Within SOGGA, W4Se3STe4 (space group Cm) (remark: doubtful: it includes the strain energy of another functional's geometry) is found to have a ΔH_mix relative to WSeTe (Pm) and WSTe (Pm) of 1.807 meV per atom.